Calculated properties

crystal	symmetry	functional	formation energy per atom [eV/atom]
C15H19ClN2OS	P-1, triclinic	r²SCAN+rVV10	-0.1
C4H12F6N2Si	C2/c	r²SCAN+rVV10	-1.2